Simulation summary

* Ba1 Ni3 [R-3m], +3% biaxial strain parallel to (0001): TM theoretical band gap 0.0 eV
* caesium bismuth telluride [C2/m], under biaxial strain of +2% in the (100) plane, other dimensions fixed: r²SCAN mean electron mass 0.39 m_e
* Ge2 Li4 O1 S5 [Cm]: HSE06 mean electron mass 0.41 m_e
* Ag3 F7 Re1 [Cm]: PBEsol net moment 0.3 μB/atom